wurtzite AlN alloyed with Zn and Hf at 8.33% and 8.33% of the cation sites, respectively ((0001) film, -3% epitaxial strain, one Al$_{40}$Zn$_4$Hf$_4$N$_{48}$ SQS supercell, single-domain state) was studied in DFT-r2SCAN (remark: not checked against measurements), where its elastic constant C11 equals 407 GPa, its elastic constant C12 equals 180 GPa, its elastic constant C13 equals 122 GPa, its elastic constant C33 equals 400 GPa and its elastic constant C44 equals 91 GPa. Within r2SCAN+rVV10, wurtzite AlN alloyed with Zn and W at 6.25% and 2.08% of the cation sites, respectively (stress-free, Al$_{44}$Zn$_3$WN$_{48}$ SQS supercell, one configuration, monodomain) (remark: not checked against measurements) is found to have an elastic constant C11 of 387 GPa, an elastic constant C12 of 140 GPa, an elastic constant C13 of 108 GPa, an elastic constant C33 of 351 GPa and an elastic constant C44 of 113 GPa.